Computed values

crystal & space group & theory & formation energy [eV per atom] \\
\hline
Ca3Pd6Sn2 & Im-3m & r²SCAN & -0.71 \\
Cu-Au-In compound CuAu$_5$In$_2$ & Pbam, orthorhombic & r²SCAN & -0.11 \\
W-Ru-Ga compound WRu$_3$Ga$_2$ & P4/mmm, tetragonal & r²SCAN & -0.26 \\
HoYCr2O8 & F222 & r2SCAN+U & -2.81 \\
LiCo$_8$O$_{16}$ (lithium cobalt oxide) & P1, triclinic & r2SCAN+U & -0.98 \\
TlPt$_2$S$_3$ (thallium platinum sulfide) & R-3m, rhombohedral & r2SCAN+rVV10 & -0.52 \\
RbAcGeSe$_4$ & P2$_1$/m, monoclinic & r2SCAN+rVV10 & -1.42 \\
La21Mn8Sn7C12 & Fm-3m & r²SCAN & -0.53 \\